Computed values

Q: What does r2SCAN+D3(BJ) give for an antimony dopant on a platinum site in 1T-PtSe2 (P-3m1) (substituted fraction x = 1/9)?
A: The lattice constant a is 3.727 Å, the lattice constant c is 5.440 Å, the mean distance from the doped site to its 6 nearest neighbours is 2.681 Å and the change in volume per atom is 3.211 %.

Task: estimate the r2SCAN+D3(BJ) result for a neutral selenium vacancy (site 5 of 5) in TaSn4Se10 (P-3m1) (supercell of 45 atoms) (remark: doubtful: the cells may differ in a second way, such as a distortion that only some of them made, so their differences needn't come from the stated change).
Answer: largest shift of a host atom 0.605 Å

Q: What does PBEsol+DMFT give for CoNiCu5 (I4mm)?
A: The largest lasting moment of a d shell in the paramagnet is 1.126 μB and the largest instantaneous moment of a d shell is 1.679 μB.

Task: estimate the r2SCAN result for a neutral yttrium vacancy (site 1 of 3) in Y5Hf3N8 (R-3m) (supercell of 32 atoms).
Answer: density of states within about 0.4 eV of the Fermi level 0.129 states/eV per atom

Task: estimate the HSE12s result for a (001) thin film of In2Se (thickness ≈ 9 Å).
Answer: density of states within about 0.2 eV of the Fermi level 0.366 states/eV per atom

Q: What does r2SCAN give for a (110)-oriented FeAuSb4 surface (P2/m) (12.5 Å thick layer)?
A: The density of states within about 0.2 eV of the Fermi level is 0.277 states/eV per atom.

Q: What does HSE06 give for a (110)-oriented TaCuZn2 surface (P4/mmm) (7.9 Å thick layer)?
A: The theoretical band gap is 0.00 eV.

Q: What does HISS give for the neutral chlorine self-interstitial in Cs2RhF4Cl2 (I4/mmm) (supercell of 36 atoms)?
A: The theoretical gap between filled and empty levels is 1.696 eV, the net spin moment of the cell is 3 μB and the largest spin moment on one atom is 0.752 μB.

Q: What does MS-B86bl give for a (11-20)-oriented SrPtSb surface (P-6m2) (6.8 Å thick layer)?
A: The theoretical band gap is 0.00 eV.

Task: estimate the PBEsol result for a bismuth dopant on a tellurium site in Cd2HgS2Te (I-4m2) (substituted fraction x = 1/5) (remark: doubtful: the moment doesn't fit the electron count, so bands are partly filled on this k-mesh).
Answer: net spin moment of the cell 1.248 μB and largest spin moment on one atom 0.283 μB

Task: estimate the HSE06 result for a cadmium dopant on an indium site (site 1 of 5) in In5Ga2AlN8 (P3m1) (substituted fraction x = 1/20) (remark: doubtful: a missing or small moment may come from starting with too little spin, or none).
Answer: theoretical gap between filled and empty levels 0.000 eV

Task: estimate the r2SCAN result for a (010)-oriented KCl2 surface (C2/m) (4.3 Å thick layer).
Answer: electron affinity 3.61 eV

Task: estimate the HSE06 result for a neutral palladium vacancy (next to 2 Al, 2 Hf and 8 Pd) in HfPd6Al (P4/mmm) (supercell of 32 atoms).
Answer: density of states within about 0.4 eV of the Fermi level 0.203 states/eV per atom

Task: estimate the optPBE-vdW result for La4Lu2IrTe2 (Amm2).
Answer: formation energy -0.77 eV/atom

Q: What does PBEsol give for Zr substituting for Ta (site 2 of 2) in Ti3Ta2NbRu6 (P4mm) (1 in 4)?
A: The density of states within about 0.4 eV of the Fermi level is 0.944 states/eV per atom.

Task: estimate the PBEsol result for a tin dopant on an aluminum site in Zr3In2Al (P4/mmm) (substituted fraction x = 1/4).
Answer: substitution energy -0.16 eV